| Crystal | Symmetry | Functional | Elastic constant C11 [GPa] | Elastic constant C12 [GPa] | Elastic constant C13 [GPa] | Elastic constant C33 [GPa] | Elastic constant C44 [GPa] |
|---|---|---|---|---|---|---|---|
| Ga$_2$TeS | No. 166 | PET-OMat-S (machine-learned potential) | 66.81 | 42.20 | 43.69 | 68.88 | 9.94 |